Calculated properties

Q: What does PBE give for a (10-10) film of tantalum nitride (ca. 8 Å thick, outermost tantalum exchanged for niobium)?
A: The nearest-neighbor distance averaged over all atoms is 2.094 angstrom, the distance between the outermost atomic planes is 5.645 angstrom and the nearest-neighbor distance between a substituted site and the rest of the film is 2.077 angstrom.